Calculated properties

With DFT-LDA, we obtain for CuPtCoTi in F-43m an electronic DOS in a window of about ±0.2 eV centered on the Fermi energy of 0.448 states/eV per atom and an avg. Fermi velocity vF of 3.261 10⁵ m/s. With AM05, we obtain for Al3Cu2Sc in P6/mmm (remark: doubtful: it includes the strain energy of another functional's geometry) a heat of formation of -0.33 eV/atom. Calculations on AuSrP in P-6m2 with DFT-LDA yield an electronic DOS in a window of about ±0.2 eV centered on the Fermi energy of 0.273 states/eV per atom and an avg. Fermi velocity vF of 3.929 10⁵ m/s. Calculations on AlGaIn3N5 in R3m (+3% equibiaxial strain in (10-10)) with evGW0@r²SCAN yield a computed lowest direct bandgap of 0.553 eV. Calculations on Mo5W in Cmmm with r²SCAN+SOC yield a cell volume per atom of 15.7 Å³/atom. With r2SCAN meta-GGA, we obtain for GaIrMg in I4mm a heat of formation of -0.47 eV/atom. With PBEsol+DMFT, we obtain for W2Mo2Al3Pt in Cmm2 a max. long-lived d moment (PM state) of 0.109 μB, a largest instantaneous d-electron local moment of 1.718 μB and a m*/m_band of 1.049. Calculations on Au5Sr in P6/mmm with BEEF-vdW (remark: doubtful) yield an electronic DOS in a window of about ±0.2 eV centered on the Fermi energy of 0.377 states/eV per atom. With r2SCAN meta-GGA, we obtain for Hf3ZrMo6Cr2 in R3m a cell volume per atom of 17.2 Å³/atom. With r2SCAN meta-GGA, we obtain for PbRhTiLi in F-43m (same cell size and shape as LiZrRhPb) an εs of 43.1. Calculations on Sr3Ag2PdZn3Ga3 in Cm with r2SCAN meta-GGA (remark: doubtful) yield an energy of mixing ΔE_mix (reference states: SrPdZnGa and SrAgZnGa, both in space group R3m) of 7.023 meV atom⁻¹. With r2SCAN meta-GGA, we obtain for MnLa2O4 in I4/mmm (remark: not the ground state) a lowest optical-branch frequency at the BZ center (negative for an imaginary mode) of 122.8 1/cm. Calculations on Sc4Tb in Fmmm with DFT (PBEsol) yield a cell volume per atom of 24.4 Å³/atom. Calculations on Rh3Ru in Cmmm with BEEF-vdW (remark: without LO-TO splitting) yield a highest optical phonon frequency at Γ of 226 1/cm. Calculations on RhTa5 in P4/mmm with DFT (PBEsol) yield a bulk elastic modulus of 225 GPa. Calculations on Be2MgAs2 in P-3m1 with DFT (PBEsol) yield a computed lowest direct bandgap of 2.412 eV.